Computed values

When intermetallic WMo₂ in Fmmm (+4.5% uniaxial strain parallel to [001]) is calculated with DFT (PBEsol), the first-shell Mo bond distance (max.) is 2.791 Å and the average lateral strain is -1.259 %.

We ran DFT (PBEsol) on α-molybdenum digermanide ((001) plane strained biaxially by -1.5%) and found that its first-shell Mo bond distance (max.) is 2.882 Å and its out-of-plane strain normal to (001) is 0.846 %.